According to transition-state theory on HSE06-D3(BJ)//r2SCAN+rVV10, the reaction O-AlMe2* + H2O → O-AlMe(OH)* + CH4 (co-reactant's ligand exchange; following O-H* + AlMe3 → O-AlMe2* + CH4; the grafted Al is bonded to two O and one OH of the surface) on monoclinic HfO₂(001) hydroxylated to 7.6 bridging OH/nm² (1.06 nm² supercell) (remark: r2SCAN+rVV10 missed its lab check on barriers; the barrier may be largely the molecule's release from another site) has a log10 of the number of barrier crossings per second per free site from the gas at 1 Torr and 200 °C of 0.0, a log10 of the number of barrier crossings per second per free site from the gas at 1 Torr and 300 °C of 0.3, a log10 of the number of barrier crossings per second per free site from the gas at 1 Torr and 400 °C of 0.5, a decadic logarithm of the unimolecular rate constant (s⁻¹) for reaction of the adsorbed complex at 100 °C of -1.2, a decadic logarithm of the unimolecular rate constant (s⁻¹) for reaction of the adsorbed complex at 200 °C of 1.8 and a decadic logarithm of the unimolecular rate constant (s⁻¹) for reaction of the adsorbed complex at 300 °C of 3.7.
At the rev-vdW-DF2 level, the band of the twist of CH2 bonded to C and N (mixed with the rock of CH3 bonded to C; the lower in wavenumber of 2 such; one mode per cell) at the reacting site before the step (O)2Hf(NEtMe)2* + H2O → (O)2Hf(NEtMe)(OH)* + HNEtMe (earlier: Hf(NEtMe)4 binds at O-H and loses NEtMe as HNEtMe, then the grafted group loses NEtMe as HNEtMe to another O-H) on amorphous SiO₂ surface with 4.1 OH groups per nm² (cell area 1.5 nm²) (remark: such values missed their lab check in r2SCAN+rVV10; one small patch, and a learned potential made the glass) shows a band position (harmonic approximation) of 1247 cm-1.
At the transition-state theory on r2SCAN+rVV10 level, the etch step (*N)2(*NH)Sn(NH2) + HF(g) + H2O(g) → (*N)2(*NH)SnF + H2O(g) + NH3(g) (HF replacing NH2, with H2O as the proton's relay; Sn in place of the reacting Si atom) on β-Si₃N₄(0001) with surface group densities of 6.0 nm⁻² for NH₂ and 6.0 nm⁻² for NH (1.50 nm² surface cell) (remark: this method missed its lab check on barriers; a proton is already shared or passed in the adsorbed state; the products lie above the transition state) shows a decadic logarithm of the barrier-crossing rate constant in s⁻¹ from the adsorbed state at 25 °C of 7.0, a decadic logarithm of the barrier-crossing rate constant in s⁻¹ from the adsorbed state at 250 °C of 9.4 and a decadic logarithm of the barrier-crossing rate constant in s⁻¹ from the adsorbed state at 600 °C of 10.6.
According to ωB97X-D3(BJ), the gas-phase reaction MoH2Cp2 + Si(OCH3)(OSiH3)3 → MoH(CH3O)Cp2 + SiH(OSiH3)3 (second reactant: a molecular model of a methoxy group; surface modeled: silica) has a bond length r(Mo–H) (reactant 1, reacting bond) of 1.67 angstrom, a Mo–H Mayer bond order in the first reactant (reacting bond) of 0.84, a net charge on the Mo atom in reactant 1 by Hirshfeld partitioning of 0.35 e, a Si–O bond length (reacting bond, second reactant) of 1.62 angstrom, a Mayer bond order (MBO) of the reactive Si–O bond in the second reactant of 1.24 and a Hirshfeld charge of the reacting Si atom in the second reactant of 0.6 e.
At the collision-limit rate theory on ωB97M-V//ωB97X-D3(BJ) level, Al(CH₃O)F₂ + CH₃OH → Al(CH₃O)₂F + HF (gas-phase protonolysis) (remark: this method missed its lab check on rates; no saddle was found, and the real rate may be far lower; the pair may be trapped as a complex) shows an upper limit to log₁₀ k at 100 °C (high-pressure limit, k in cm³ molecule⁻¹ s⁻¹) of -16.5, an upper limit to log₁₀ k at 200 °C (high-pressure limit, k in cm³ molecule⁻¹ s⁻¹) of -15.2, an upper limit to log₁₀ k at 300 °C (high-pressure limit, k in cm³ molecule⁻¹ s⁻¹) of -14.3 and an upper limit to log₁₀ k at 400 °C (high-pressure limit, k in cm³ molecule⁻¹ s⁻¹) of -13.7.
At the harmonic transition-state theory on optB88-vdW//rev-vdW-DF2 level, CH₃CH₂CH₂(ads) → CH₃CHCH₂(ads) + H(ads) on Si-terminated Mo₅Si₃(110) (remark: the same calculation in rev-vdW-DF2 missed its lab check on barriers) shows a log10(k_f/s⁻¹) at 200 °C of 1.4, a log10(k_f/s⁻¹) at 300 °C of 3.4, a log10(k_f/s⁻¹) at 400 °C of 4.8 and a 300 °C reverse rate constant per site at unit coverages, log10(k/s⁻¹) of -0.1.
According to r2SCAN+rVV10, the band of the Al-O stretch of OH bonded to Al and In (mixed with the symmetric Al-C stretch of CH3 bonded to Al; 2 modes per cell) at the reacting site after the step O-H* + AlMe3 → O-AlMe2* + CH4 on amorphous InGaZnO₄ surface with 6.9 OH groups per nm² (cell area 1.2 nm²) (remark: not checked against measurements; one small patch, and a learned potential made the glass; the product may have lower forms) has an out-of-plane IR intensity per cell of 12 km/mol.
At the PBE0-D3(BJ)/SMD//B3LYP-D4 with no outer waters level, the aqueous conversion of [Zr(C4H4O5)(H2O)5]²⁺ (distorted capped trigonal prismatic, singlet, ligand bound by 1 alcohol O and 1 carboxyl O, protonated at carboxyl O) to [Zr(C4H5O5)(OH)(H2O)4]²⁺ (pentagonal bipyramidal, singlet, ligand bound by 1 alcohol OH and 1 carboxyl O, protonated at carboxyl O and coordinated alcohol O) (balanced by liquid water; ligand, in any protonation state: L-malate) (remark: not checked against measurements) shows a ΔG° at 25 °C of 5.1 kJ mol⁻¹.
According to rev-vdW-DF2, H transfer from EtCp* to the Ir(100) surface to form cyclo[C(CH₂CH₂)CHCHCHCH]* and H* has a breaking C-H bond distance at the TS of 1.44 angstrom, a rigid-slab imaginary frequency at the first-order saddle point, given as a positive number of 816 cm-1, a Q_ads^TS (Bader, net) of -0.11 e and a ΔZPE‡ (forward) of -0.15 eV.
At the rev-vdW-DF2 level, AlH(acac) adsorbed on Pt(111) (acac: acetylacetonate) (remark: a pose with a barely broken bond is lower; some starts fell apart, so it may be short-lived) shows a d_min(Al–Pt), adsorbate Al to surface Pt of 2.44 angstrom, a d_min(C–Pt), adsorbate C to surface Pt of 2.18 angstrom, a longest carbon-carbon bond length in the adsorbate of 1.52 angstrom, a d_max(Al-O) within the adsorbate of 1.86 angstrom, a d_max(C-O) within the adsorbate of 1.34 angstrom and an intra-adsorbate Al–H bond length of 1.58 angstrom.
At the DD-PBE0 on HSE06 geometries level, substitutional Sn complexed with substitutional S in diamond cubic silicon [Fd3̄m] (charge +1, spin 1/2, about C3v symmetry, nucleus: Si with 4 Si at 2.35 to 2.37 Å, 3.76 Å from the atom with the most spin, mean of 6 alike) (remark: probably depends on the cell's size) shows a N↑ − N↓ in the atom's Voronoi cell of 0.012 electrons.
According to r2SCAN+rVV10, the reaction Ta-O + HBr → Ta-Br + H-O of one molecule with one Ta-O bond in amorphous Ta2O5 (at one 1.89 Å bond picked for a low transition state, with the attacked Ta bonded to 5 O, and the leaving O to 2 Ta at an angle of 160° to the bond, in the product) (remark: a learned potential made the glass; the molecule splits at another bond first; the attacked bond doesn't fully break) has a distance between the attacked Ta and the leaving O of 2.07 angstrom, a distance between the attacked Ta and the Br of the molecule of 2.57 angstrom, a Br(molecule)–H(transferred) distance of 3.91 angstrom and an O(leaving)–H(transferred) distance of 0.98 angstrom.
At the HSE06 at r2SCAN's lattice level, a vacancy on the As sublattice complexed with Be at the Ga position in zinc blende gallium arsenide [F4̄3m] (charge 0, Cs symmetry, local vibrational mode: the 3rd highest of 3) shows a harmonic vibrational frequency (64-site supercell, single k-point) of 311 cm-1.
According to rev-vdW-DF2, N₂ on Cl/Rh(111) at an Cl precoverage of 6.0 atoms/nm² (surface cell area 1.01 nm²) (remark: this method missed its lab check on clean surfaces) has an E_ad (negative = bound) of -0.62 eV and an adsorption energy difference from the bare surface (positive if weaker) of 0.02 eV.
At the r2SCAN level, Si₃Ge (space group P-4m2) in which Tl replaces 2.08% of the Si atoms (7.5×10²⁰ cm⁻³) (chemically ordered alloy, supercell of neutral dopants, mm2 dopant site with 2 Si and 2 Ge nearest neighbors, lattice constants from undoped r2SCAN, SOC not included) (remark: the same calculation in HSE06 missed its lab check; another form is close in energy, and other methods may prefer it) shows a rigid-band optical mass of the undoped host at the same hole density of 0.344 mₑ and a rigid-band unscreened plasma energy of the pristine host at equal hole density of 1.74 eV.
According to r2SCAN on HSE06 geometries, N on O's site next to N on O's site in rutile SnO2 [P42/mnm] (charge -1, spin 1/2, about Cs symmetry, nucleus: N with 3 Sn at 2.10 to 2.11 Å, part of the defect and with the most spin) (remark: in a test radical the isotropic part was over 25% off the all-electron value) has a ¹⁴N isotropic hyperfine coupling constant of 56.4 MHz and a nitrogen-14 anisotropic hyperfine parameter (A∥ − a)/2 of 39.5 MHz.
According to r2SCAN+rVV10//rev-vdW-DF2, the step CH₃NH₂* → CH₃* + NH₂* on the tetragonal polymorph of MoSi₂, (110) facet, Mo/Si-terminated (remark: the same calculation in rev-vdW-DF2 missed its lab check) has a forward activation barrier from the adsorbed reactant of 2.48 eV and an energy of the activated complex relative to the reactant in the gas phase of 1.05 eV.
At the ωB97M-V//ωB97X-D3(BJ) level, MoH₂Cl₃ + H₂ → MoH₃Cl₂ + HCl (gas-phase protonolysis) (remark: this method missed its lab check on transition metals' reaction enthalpies) shows a ΔH_r(T = 298 K) of 84.8 kJ mol⁻¹, a ΔG_r at 1 bar and 100 °C of 79.7 kJ mol⁻¹, a ΔG_r at 1 bar and 200 °C of 78.2 kJ mol⁻¹, a ΔG_r at 1 bar and 300 °C of 76.9 kJ mol⁻¹ and a ΔG_r at 1 bar and 400 °C of 75.7 kJ mol⁻¹.
At the HSE06 on r2SCAN geometries level, a Ga atom (bonded to 4 O at 1.84 to 1.87 Å) in amorphous In-Ga-O with In:Ga = 2:1 (quenched, defect-free, sample ID 3) (remark: such values missed their lab check; a learned potential made the glass) shows a quadrupole interaction constant C_Q of the ⁷¹Ga nucleus of 18.5 MHz.
At the r2SCAN ΔSCF on r2SCAN+rVV10 geometries level, a surface Ru atom (bonded to 3 H and 9 Ru, and to Si of the adsorbate; 0.1 Å above the adsorbate-free surface's top heavy atom) beside intact adsorbed SiH3(NEt2) on Ru(0001) with 1 ML of H in fcc sites (0.99 nm⁻² coverage) (remark: its lab check passed, but had no case like this) shows a Ru 3d5/2 core-level binding energy (CLBE, Fermi-level reference, aligned to one measured peak) of 279.73 eV, a ΔE_B(Ru 3d5/2) relative to the substrate line of -0.26 eV, an initial-state component of the Ru 3d5/2 binding energy shift with respect to the substrate line of -0.16 eV and a final-state relaxation term in BE(Ru 3d5/2) − BE(substrate Ru 3d5/2) of -0.10 eV.
At the r2SCAN+rVV10//rev-vdW-DF2 level, PH* → H* + P* on Cu(111) (remark: the same calculation in rev-vdW-DF2 missed its lab check) shows a forward activation barrier from the adsorbed reactant of 0.47 eV.
According to r2SCAN+rVV10 on rev-vdW-DF2 geometries, an ordered monolayer of the carboxylic acid C11H5F17O2 (R-COOH → RCOO* + ½ H2, R = 1H,1H,2H,2H-perfluorodecyl) on clean Au(111) single-crystal surface (remark: this kind of calculation missed its lab check; without the herringbone reconstruction) has a coverage Γ of lowest E per molecule (tested at 2.29, 2.75 and 3.43) of 3.43 molecules/nm².
At the r2SCAN+rVV10 level, a single Ge atom adsorbed on Pd(100) (remark: this method missed its lab check on barriers; the slab's magnetism may be an artefact) shows an E_d (hopping, easiest direction) of 1.204 eV and an energy barrier for the exchange mechanism with a surface atom of 0.757 eV.
According to CCSD(T)//ωB97X-D3(BJ), Ti(OH)I₃ + H₂O → Ti(OH)₂I₂ + HI (gas-phase protonolysis) (remark: the same calculation in ωB97M-V missed its lab check on transition metals' reaction enthalpies; a structure keeps a stray imaginary mode) has a ΔH_r(T = 298 K) of 13.7 kJ mol⁻¹.